Calculations on a Si atom (bonded to 3 H and Si; 2.1 Å above the adsorbate-free surface's top heavy atom) of intact adsorbed Si2H6 on fluorinated monoclinic HfO2(001) surface with 7.6 bridging F atoms per nm² (at a coverage of 0.95/nm²) with HSE06 ΔSCF on r2SCAN+rVV10 geometries (remark: not checked against measurements; one of several forms of this termination; the surface is metastable, as it has a lower form) yield a Si 2p3/2 BE shift (reference: Si attached to Si and 3 H in Si2H6 vapor) of -0.25 eV.